{"formula": "OH-terminated amorphous SiO2 (4.1 OH nm⁻²)", "case": "band of the Si-H stretch of SiH2 bonded to two O (2 modes per cell) at the reacting site after the step O-H* + O-SiH3* → (O)2SiH2* + H2 (earlier: SiH3(NiPr2) binds at O-H and loses NiPr2 as HNiPr2), 1.5 nm² cell", "xc": "DFT (PBEsol)", "remark": "such values missed their lab check in r2SCAN+rVV10; one small patch, and a learned potential made the glass; the product may have lower forms", "harmonic band position averaged over modes with intensities as weights [cm^-1]": 2190}
{"formula": "Si(001)-2×1 with all other surface sites capped by H", "case": "band of the Ge-H stretch of GeH2 bonded to two Si (the higher in wavenumber of 2 such; one mode per cell) at the reacting site before the step Cl* + H* → HCl(g) (with both atoms from the first of two neighbouring top atoms that aren't dimerised (SiH-Cl and GeH-H); each site atom also has an outer H), 2.4 nm² cell", "xc": "rev-vdW-DF2", "harmonic vibrational frequency [cm^-1]": 2074}